{"compound": "the reaction HCl* + O* → OH* + Cl* on Si/Ti-terminated Ti5Si3(0001)", "method": "rev-vdW-DF2", "remark": "the program warned about an electronic state", "Cl-H bond length in the transition state (breaking bond) [angstrom]": 1.32, "length of the forming H-O bond in the transition state [angstrom]": 1.89, "magnitude of the TS imaginary frequency with the slab atoms held fixed [cm^-1]": 60, "ZPE correction to the forward barrier [eV]": -0.01}